DFT results

formula	space group	case	theory	result
Ti2Ta2Ru2Co3Ni3	R3m	1 + 1 superlattice	r2SCAN	density 10.77 g cm⁻³; mean NN distance 2.501 angstrom; lattice parameter along the a axis 4.722 angstrom; c-axis lattice parameter 24.26 angstrom; average nearest-neighbor distance around Co (CN = 6) 2.383 angstrom; average nearest-neighbor distance around Ni (CN = 6) 2.390 angstrom
MoCo2Al3	P4/mmm	-	r2SCAN	density 6.521 g cm⁻³; mean NN distance 2.485 angstrom; lattice parameter along the a axis 2.801 angstrom; c-axis lattice parameter 9.566 angstrom; average nearest-neighbor distance around Co (CN = 8) 2.436 angstrom
SrNiRuSi2	I-4m2	-	r2SCAN	density 5.750 g cm⁻³; mean NN distance 2.514 angstrom; lattice parameter along the a axis 4.020 angstrom; c-axis lattice parameter 10.85 angstrom; average nearest-neighbor distance around Si (CN = 4) 2.336 angstrom
Hf3N2Zr3	R32	periodic 1/1 multilayer	r2SCAN	density 9.795 g cm⁻³; mean NN distance 2.241 angstrom; lattice parameter along the a axis 5.605 angstrom; c-axis lattice parameter 15.65 angstrom; average nearest-neighbor distance around Hf (CN = 2) 2.220 angstrom; average nearest-neighbor distance around Zr (CN = 2) 2.277 angstrom